Computed values

Q: What does DFT (r2SCAN) give for TiMgSc<sub>2</sub>C in P4/mmm, No. 123?
A: The size of the Mg NMR quadrupolar coupling C<sub>Q</sub> is 2.18 MHz, the Mg NQR frequency ν<sub>NQR</sub> (highest line) is 0.641 MHz, the electric field gradient V<sub>zz</sub> at Ti is -13.7 ×10²¹ V/m², the Ti quadrupolar asymmetry parameter η<sub>Q</sub> is 0.02, the size of the Ti NMR quadrupolar coupling C<sub>Q</sub> is 81.9 MHz and the Ti NQR frequency ν<sub>NQR</sub> (highest line) is 17.5 MHz.

Q: What does r2SCAN+rVV10 give for Al<sub>2</sub>SrPo<sub>4</sub> in Cccm, No. 66?
A: The size of the Al NMR quadrupolar coupling C<sub>Q</sub> is 0.451 MHz and the Al NQR frequency ν<sub>NQR</sub> (highest line) is 0.121 MHz.

Q: What does r2SCAN+rVV10 give for InCa<sub>3</sub>Cs<sub>4</sub>Cl<sub>12</sub> in Im-3m, No. 229?
A: The size of the Ca NMR quadrupolar coupling C<sub>Q</sub> is 0.080 MHz, the Ca NQR frequency ν<sub>NQR</sub> (highest line) is 0.017 MHz, the electric field gradient V<sub>zz</sub> at In is -0.007 ×10²¹ V/m², the In quadrupolar asymmetry parameter η<sub>Q</sub> is 0.01, the size of the In NMR quadrupolar coupling C<sub>Q</sub> is 0.127 MHz and the In NQR frequency ν<sub>NQR</sub> (highest line) is 0.021 MHz.

Q: What does DFT (r2SCAN) give for Cu<sub>3</sub>PdCa<sub>2</sub>Ge<sub>4</sub> in P-4m2, No. 115?
A: The size of the Pd NMR quadrupolar coupling C<sub>Q</sub> is 32.1 MHz and the Pd NQR frequency ν<sub>NQR</sub> (highest line) is 9.62 MHz.